Simulation summary

According to PBEsol + SOC, Mg2RhAu in P4/mmm has a TCR at 300 K of 0.36 % per K, an electrical resistivity at 77 K of 1.4 uOhm cm, a 8 nm wire resistivity at 300 K along the best of three axes of 23 uOhm cm, an electronic mean free path λ at T = 300 K weighted by contribution to the current of 25 nm, a Drude relaxation time at 300 K of 26 fs and a κ$_{el}$ at 300 K from the Wiedemann–Franz relation of 97 W/m-K.
At the DFT-r2SCAN level, ordered Sr$_{0.5}$Ca$_{0.5}$GaSi in P6$_{3}$/mmc shows a TCR at 300 K of 0.35 % per K, an electrical resistivity at 77 K of 23 uOhm cm, a 8 nm wire resistivity at 300 K along the best of three axes of 130 uOhm cm, an electronic mean free path λ at T = 300 K weighted by contribution to the current of 2.4 nm, a Drude relaxation time at 300 K of 4.4 fs and a κ$_{el}$ at 300 K from the Wiedemann–Franz relation of 6.4 W/m-K.
At the PBEsol + SOC level, MgTaRuRh in F-43m shows a TCR at 300 K of 0.37 % per K, an electrical resistivity at 77 K of 2.1 uOhm cm, a 8 nm wire resistivity at 300 K along the best of three axes of 84 uOhm cm, an electronic mean free path λ at T = 300 K weighted by contribution to the current of 47 nm, a Drude relaxation time at 300 K of 100 fs and a κ$_{el}$ at 300 K from the Wiedemann–Franz relation of 47 W/m-K.
According to DFT-r2SCAN, ditantalum silicide in I4/mcm has a TCR at 300 K of 0.36 % per K, an electrical resistivity at 77 K of 6.0 uOhm cm, a 8 nm wire resistivity at 300 K along the best of three axes of 39 uOhm cm, an electronic mean free path λ at T = 300 K weighted by contribution to the current of 5.2 nm, a Drude relaxation time at 300 K of 10 fs and a κ$_{el}$ at 300 K from the Wiedemann–Franz relation of 21 W/m-K.
At the PBEsol + SOC level, Pt$_{7}$Cu in Fm$\bar{3}$m shows a TCR at 300 K of 0.35 % per K, an electrical resistivity at 77 K of 2.2 uOhm cm, a 8 nm wire resistivity at 300 K along the best of three axes of 20 uOhm cm, an electronic mean free path λ at T = 300 K weighted by contribution to the current of 6.2 nm, a Drude relaxation time at 300 K of 11 fs and a κ$_{el}$ at 300 K from the Wiedemann–Franz relation of 63 W/m-K.
According to DFT-r2SCAN, L12 LaTl$_{3}$ in Pm$\bar{3}$m has a TCR at 300 K of 0.34 % per K, an electrical resistivity at 77 K of 5.1 uOhm cm, a 8 nm wire resistivity at 300 K along the best of three axes of 39 uOhm cm, an electronic mean free path λ at T = 300 K weighted by contribution to the current of 6.5 nm, a Drude relaxation time at 300 K of 6.8 fs and a κ$_{el}$ at 300 K from the Wiedemann–Franz relation of 33 W/m-K.
According to DFT-r2SCAN, Nb3GaC in Cmcm has a TCR at 300 K of 0.39 % per K, an electrical resistivity at 77 K of 6.2 uOhm cm, a 8 nm wire resistivity at 300 K along the best of three axes of 51 uOhm cm, an electronic mean free path λ at T = 300 K weighted by contribution to the current of 4.2 nm, a Drude relaxation time at 300 K of 9.0 fs and a κ$_{el}$ at 300 K from the Wiedemann–Franz relation of 15 W/m-K.
At the PBEsol + SOC level, TiNb3Ir4 in P4/mmm shows a TCR at 300 K of 0.35 % per K, an electrical resistivity at 77 K of 6.2 uOhm cm, a 8 nm wire resistivity at 300 K along the best of three axes of 35 uOhm cm, an electronic mean free path λ at T = 300 K weighted by contribution to the current of 3.6 nm, a Drude relaxation time at 300 K of 4.6 fs and a κ$_{el}$ at 300 K from the Wiedemann–Franz relation of 23 W/m-K.
According to DFT-r2SCAN, Ta in P-421m has a TCR at 300 K of 0.35 % per K, an electrical resistivity at 77 K of 38 uOhm cm, a 8 nm wire resistivity at 300 K along the best of three axes of 190 uOhm cm, an electronic mean free path λ at T = 300 K weighted by contribution to the current of 1.9 nm, a Drude relaxation time at 300 K of 7.1 fs and a κ$_{el}$ at 300 K from the Wiedemann–Franz relation of 3.7 W/m-K.
At the DFT-r2SCAN level, NiCu$_{3}$ in Cmmm shows a TCR at 300 K of 0.38 % per K, an electrical resistivity at 77 K of 0.35 uOhm cm, a 8 nm wire resistivity at 300 K along the best of three axes of 13 uOhm cm, an electronic mean free path λ at T = 300 K weighted by contribution to the current of 31 nm, a Drude relaxation time at 300 K of 48 fs and a κ$_{el}$ at 300 K from the Wiedemann–Franz relation of 260 W/m-K.
At the PBEsol + SOC level, ThHg$_{2}$ in P6$_{3}$/mmc shows a TCR at 300 K of 0.34 % per K, an electrical resistivity at 77 K of 16 uOhm cm, a 8 nm wire resistivity at 300 K along the best of three axes of 110 uOhm cm, an electronic mean free path λ at T = 300 K weighted by contribution to the current of 8.5 nm, a Drude relaxation time at 300 K of 16 fs and a κ$_{el}$ at 300 K from the Wiedemann–Franz relation of 9.9 W/m-K.
According to DFT-r2SCAN, Y$_{6}$ScSe$_{8}$ in Fm$\bar{3}$m has a TCR at 300 K of 0.35 % per K, an electrical resistivity at 77 K of 7.0 uOhm cm, a 8 nm wire resistivity at 300 K along the best of three axes of 47 uOhm cm, an electronic mean free path λ at T = 300 K weighted by contribution to the current of 5.2 nm, a Drude relaxation time at 300 K of 7.3 fs and a κ$_{el}$ at 300 K from the Wiedemann–Franz relation of 19 W/m-K.
According to DFT-r2SCAN, anti-NiAs-type niobium mononitride has a TCR at 300 K of 0.46 % per K, an electrical resistivity at 77 K of 1.2 uOhm cm, a 8 nm wire resistivity at 300 K along the best of three axes of 31 uOhm cm, an electronic mean free path λ at T = 300 K weighted by contribution to the current of 16 nm, a Drude relaxation time at 300 K of 29 fs and a κ$_{el}$ at 300 K from the Wiedemann–Franz relation of 41 W/m-K.
According to DFT-r2SCAN, ordered W$_{0.25}$Mo$_{0.75}$ in P2/m has a TCR at 300 K of 0.38 % per K, an electrical resistivity at 77 K of 0.62 uOhm cm, a 8 nm wire resistivity at 300 K along the best of three axes of 11 uOhm cm, an electronic mean free path λ at T = 300 K weighted by contribution to the current of 14 nm, a Drude relaxation time at 300 K of 13 fs and a κ$_{el}$ at 300 K from the Wiedemann–Franz relation of 130 W/m-K.
According to PBEsol + SOC, Hf$_{3}$C$_{2}$N in Immm has a TCR at 300 K of 0.48 % per K, an electrical resistivity at 77 K of 1.0 uOhm cm, a 8 nm wire resistivity at 300 K along the best of three axes of 17 uOhm cm, an electronic mean free path λ at T = 300 K weighted by contribution to the current of 13 nm, a Drude relaxation time at 300 K of 14 fs and a κ$_{el}$ at 300 K from the Wiedemann–Franz relation of 66 W/m-K.
According to DFT-r2SCAN, Ti$_{4}$CN$_{3}$ in Pm$\bar{3}$m has a TCR at 300 K of 0.45 % per K, an electrical resistivity at 77 K of 1.2 uOhm cm, a 8 nm wire resistivity at 300 K along the best of three axes of 23 uOhm cm, an electronic mean free path λ at T = 300 K weighted by contribution to the current of 4.7 nm, a Drude relaxation time at 300 K of 6.6 fs and a κ$_{el}$ at 300 K from the Wiedemann–Franz relation of 43 W/m-K.